## H2O on the unhydroxylated, clean rutile TiO2(110) slab, adsorbed without dissociation, 0.87/nm²
r2SCAN+rVV10 results
deformation energy of the surface: 0.25 eV
deformation energy of the adsorbate: 0.03 eV
interaction energy of the deformed adsorbate and surface: -1.41 eV
nonlocal dispersion term of the adsorption energy: -0.15 eV
zero-point energy change on adsorption: 0.11 eV
highest harmonic wavenumber of the adsorbate: 3821 cm-1

## (2,4-dimethylpentadienyl)(ethylcyclopentadienyl)ruthenium adsorbed on amorphous Si3N4 with 4.3 NH2 and 4.3 NH per nm², adsorbed without dissociation, 0.86/nm²
r2SCAN+rVV10 results
remark: one small patch, and a learned potential made the glass; the surface is metastable, as it has a lower form
deformation energy of the surface: 0.06 eV
deformation energy of the adsorbate: 0.04 eV
interaction energy of the deformed adsorbate and surface: -1.02 eV
nonlocal dispersion term of the adsorption energy: -0.67 eV

## SiH3(NiPr2) adsorbed on Si0.5Ge0.5(100)-(2×1), with one H on each dimer atom, coverage 0.82 per nm², intact
r2SCAN+rVV10 results
remark: one random arrangement of the alloy
deformation energy of the surface: 0.00 eV
deformation energy of the adsorbate: 0.01 eV
interaction energy of the deformed adsorbate and surface: -0.46 eV
nonlocal dispersion term of the adsorption energy: -0.38 eV

## Sn(iPr)(NMe2)3 adsorbed on hydroxylated α-Al2O3(0001), with 15.3 bridging OH per nm², adsorbed without dissociation, 0.73/nm²
r2SCAN+rVV10 results
deformation energy of the surface: 0.09 eV
deformation energy of the adsorbate: 0.32 eV
interaction energy of the deformed adsorbate and surface: -1.52 eV
nonlocal dispersion term of the adsorption energy: -0.69 eV

## Si(OEt)4 adsorbed on amorphous HfO2 with 6.7 OH per nm², coverage 0.84 per nm², intact
r2SCAN+rVV10 results
remark: one small patch, and a learned potential made the glass; a bond of the surface opens
deformation energy of the surface: 0.74 eV
deformation energy of the adsorbate: 1.83 eV
interaction energy of the deformed adsorbate and surface: -4.43 eV
nonlocal dispersion term of the adsorption energy: -0.94 eV

## SiHMe3 adsorbed on α-cristobalite SiO2(101) with 2.4 OSiMe3 and 2.4 OH per nm², adsorbed without dissociation, 0.61/nm²
r2SCAN+rVV10 results
remark: distant slab atoms move, so it may depend on the cell's size; one of several forms of this termination
deformation energy of the surface: 0.02 eV
deformation energy of the adsorbate: 0.01 eV
interaction energy of the deformed adsorbate and surface: -0.41 eV
nonlocal dispersion term of the adsorption energy: -0.31 eV

## benzotriazole adsorbed on Ru(0001), with a quarter layer of O in hcp hollows (2×2), adsorbed without dissociation, 0.99/nm²
r2SCAN+rVV10 results
deformation energy of the surface: 0.14 eV
deformation energy of the adsorbate: 0.14 eV
interaction energy of the deformed adsorbate and surface: -2.19 eV
nonlocal dispersion term of the adsorption energy: -0.58 eV

## hexafluoroacetylacetone (enol) adsorbed on θ-TaN(0001), with a full layer of NH in the places of the next N, adsorbed without dissociation, 1.12/nm²
r2SCAN+rVV10 results
remark: an idealized termination
deformation energy of the surface: 0.01 eV
deformation energy of the adsorbate: 0.06 eV
interaction energy of the deformed adsorbate and surface: -0.87 eV
nonlocal dispersion term of the adsorption energy: -0.54 eV